Simulation summary

GGA-PBEsol predicts that rhombohedral ScZnS2 (R-3m) has a density of states within about 0.2 eV of the Fermi level of 0.553 states/eV per atom, a mean Fermi velocity of 3.154 10⁵ m/s, a shear modulus (Hill average) of 47.36 GPa, a Young's modulus (Hill average) of 119.5 GPa, an elastic constant C11 of 153.2 GPa and an elastic constant C12 of 51.86 GPa.